DFT results

PET-OMAD-S (machine-learned potential) predicts that trigonal Zn3HgS2Se2 (P3m1) has a VRH shear modulus G of 25.11 GPa, an E_Hill of 66.56 GPa, an elastic modulus C11 of 93.28 GPa, an elastic modulus C12 of 48.09 GPa, an elastic modulus C13 of 41.72 GPa and an elastic modulus C33 of 124.5 GPa. GFN1-xTB (tight binding) gives trigonal Bi3Te2Se (P3m1) a VRH shear modulus G of 17.08 GPa, an E_Hill of 46.97 GPa, an elastic modulus C11 of 86.63 GPa, an elastic modulus C12 of 46.51 GPa, an elastic modulus C13 of 55.15 GPa and an elastic modulus C33 of 77.10 GPa. MACE-MPA-0 (machine-learned potential) predicts that YAl3O6 (R3) has a VRH shear modulus G of 97.00 GPa, an E_Hill of 247.6 GPa, an elastic modulus C11 of 359.4 GPa, an elastic modulus C12 of 151.3 GPa, an elastic modulus C13 of 91.16 GPa and an elastic modulus C33 of 294.0 GPa. PET-OMat-S (machine-learned potential) predicts that orthorhombic Ga2InP2Sb (Imm2) has a VRH shear modulus G of 30.14 GPa, an E_Hill of 76.78 GPa, a polycrystalline Poisson's ratio ν (Hill average) of 0.274, a theoretical Vickers hardness (H_v, empirical model) of 4.551 GPa, a speed of sound (longitudinal, polycrystalline) of 4.500 km/s and an isotropic aggregate V_S of 2.511 km/s.